DFT results

With DFT-r2SCAN, we obtain for Fe4Co8Al3P (R-3m) a modulus of rigidity (G) of 113 GPa and a Young's modulus (Y) of 287 GPa. With DFT-r2SCAN, we obtain for CaPb(BO3)2 (R-3) a modulus of rigidity (G) of 54 GPa and a Young's modulus (Y) of 139 GPa. Calculations on CaGaAlSe4 (P4/nbm) with r2SCAN+rVV10 yield a modulus of rigidity (G) of 23 GPa and a Young's modulus (Y) of 58 GPa. Calculations on ScPt2Ga4 (R-3m) with DFT-PBEsol yield a modulus of rigidity (G) of 43 GPa and a Young's modulus (Y) of 118 GPa. Calculations on CuCd4O5 (P-1) with r2SCAN+U yield a modulus of rigidity (G) of 48 GPa and a Young's modulus (Y) of 130 GPa. With r2SCAN+U, we obtain for BiNi2ScO6 (R3) a modulus of rigidity (G) of 72 GPa and a Young's modulus (Y) of 188 GPa. With r2SCAN+U, we obtain for vanadium dioxide (VO2) (Pmma) a modulus of rigidity (G) of 112 GPa and a Young's modulus (Y) of 291 GPa. Calculations on Ti3Fe3GaGe2 (P-62m) with DFT-r2SCAN yield a modulus of rigidity (G) of 76 GPa and a Young's modulus (Y) of 192 GPa.